First-principles data

formula; symmetry; functional; result
NaHgP; P63mc; DFT-r2SCAN; "theoretical density 6.10 g/cc; density of states at the Fermi level 0.017 per eV per atom"
CsAgSnF6; P312; DFT-r2SCAN; "theoretical density 4.03 g/cc; decomposition energy ΔEd (compound minus competing phases) 22 meV/atom; atomization energy per atom 3.86 eV per atom"
La4SiTe3; I4/mmm; r2SCAN+rVV10; "theoretical density 6.07 g/cc; decomposition energy ΔEd (compound minus competing phases) 27 meV/atom; atomization energy per atom 5.28 eV per atom; density of states at the Fermi level 0.44 per eV per atom"
Ba3In2UO9; P-3m1; r2SCAN+rVV10; "theoretical density 7.40 g/cc; decomposition energy ΔEd (compound minus competing phases) -34 meV/atom; atomization energy per atom 5.81 eV per atom"
Ti3AuB4; P-6m2; DFT-r2SCAN; "theoretical density 7.42 g/cc; decomposition energy ΔEd (compound minus competing phases) 61 meV/atom; atomization energy per atom 6.17 eV per atom; density of states at the Fermi level 0.47 per eV per atom"
Li2MnF4; I4/mmm; r2SCAN+U; theoretical density 3.20 g/cc
MgGePCl3; Pm; r2SCAN+rVV10; "theoretical density 2.64 g/cc; decomposition energy ΔEd (compound minus competing phases) 40 meV/atom; atomization energy per atom 3.56 eV per atom"
ZrGe (zirconium monogermanide); Cmcm; DFT-r2SCAN; "theoretical density 6.85 g/cc; decomposition energy ΔEd (compound minus competing phases) 45 meV/atom; atomization energy per atom 5.61 eV per atom; density of states at the Fermi level 0.35 per eV per atom"
SrBiO2I; I4mm; DFT-r2SCAN; "theoretical density 6.56 g/cc; decomposition energy ΔEd (compound minus competing phases) 54 meV/atom; atomization energy per atom 4.17 eV per atom"
AgBaO2; Cmcm; r2SCAN+rVV10; "theoretical density 6.48 g/cc; decomposition energy ΔEd (compound minus competing phases) 65 meV/atom; atomization energy per atom 4.38 eV per atom; density of states at the Fermi level 0.16 per eV per atom"
InPb2Sn; P4/mmm; DFT-r2SCAN; "theoretical density 9.20 g/cc; decomposition energy ΔEd (compound minus competing phases) 76 meV/atom; atomization energy per atom 2.75 eV per atom; density of states at the Fermi level 0.53 per eV per atom"
ScMg3; Pm-3n; DFT-r2SCAN; "theoretical density 2.07 g/cc; atomization energy per atom 2.14 eV per atom; density of states at the Fermi level 0.876 per eV per atom"